Simulation summary

Compound	Space group	Functional	Remark	Result
orthorhombic FePd$_3$Pt$_2$	Cmmm	DFT (r2SCAN)	-	average volume per atom 15 Å³/atom
monoclinic K$_2$TlUCl$_8$	P2/m	r2SCAN+U shifted to the HSE06 gap	-	long-wavelength index of refraction 1.76; high-frequency dielectric constant 3.08; optical constant n at 589 nm 1.78; optical birefringence (λ → ∞) 0.106; birefringence Δn at 589 nm 0.030; E$_{onset}$ (direct absorption, α = 1/μm) 1.38 eV
ZrMnSb2	P-3m1	DFT (r2SCAN)	-	absorption cross section per unit volume of a small sphere in water from 400 to 700 nm 15 μm²/μm³; absorption cross section per unit volume of a small sphere in water from 700 to 1350 nm 6.8 μm²/μm³
cubic Mn$_{23}$B$_6$	Fm$\bar{3}$m	DFT (r2SCAN)	-	plasma energy 1.01 eV; rms band velocity at the Fermi level 0.89 ×10⁵ m/s; ρ$_0$ × λ 49.1 ×10⁻¹⁶ Ω m²; degree of transport spin polarisation 13 %
tetragonal RhPd$_4$Pt$_5$	P4/mmm	DFT (r2SCAN)	-	calculated electronic band gap 0.0 eV
orthorhombic Hf$_6$CuZn$_5$	Immm	DFT (r2SCAN)	-	unscreened Drude plasma energy 3.13 eV; lowest principal unscreened plasma frequency 2.95 eV; energy of the lowest plasmon mode 15.10 eV; solar absorptance of an opaque sample 45 %; luminous transmittance T$_{lum}$ for a 10 nm thin film 20 %; spectral extent of optical hyperbolicity 0.00 eV
C10H8I3N2Sb	P-1	r2SCAN+rVV10	-	E$_{hull}$ 220 meV/atom; E$_{coh}$ 4.74 eV per atom; density 3.03 g/cm3; E$_{form}$ (SOC) -0.047 eV per atom
La8PdAl2	C2/m	DFT (r2SCAN)	metallic, and in good metals electrons carry most of the heat	B/G ratio 2.67; longitudinal speed of sound 3.03 km/s; speed of sound (transverse waves) 1.51 km/s; mean sound velocity v$_m$ 1.70 km/s; θ$_D$ 161 K; minimum lattice thermal conductivity 0.34 W/m·K
monoclinic CuAlGe$_2$S$_6$	C2/c	DFT (r2SCAN)	-	size of the Al NMR quadrupolar coupling C$_Q$ 3.49 MHz; highest ν$_{NQR}$(Al) 0.935 MHz; principal EFG component V$_{zz}$ at the Ge site -2.25 ×10²¹ V/m²; EFG asymmetry (Ge) 0.90; size of the Ge NMR quadrupolar coupling C$_Q$ 10.7 MHz; highest ν$_{NQR}$(Ge) 1.66 MHz
tetragonal La$_2$Pt$_6$AlB	I4mm	DFT (r2SCAN)	-	absorption cross section per unit volume of a small sphere in water from 400 to 700 nm 14 μm²/μm³; absorption cross section per unit volume of a small sphere in water from 700 to 1350 nm 3.3 μm²/μm³
monoclinic Ni$_3$Ru$_2$Ir$_4$	C2/m	DFT (r2SCAN)	-	ε$_1$ at 633 nm -28; imaginary dielectric function ε$_2$(633 nm) 48
K2FeSe2	Ibam	r2SCAN+rVV10	-	principal EFG component V$_{zz}$ at the Se site -5.62 ×10²¹ V/m²; EFG asymmetry (Se) 0.13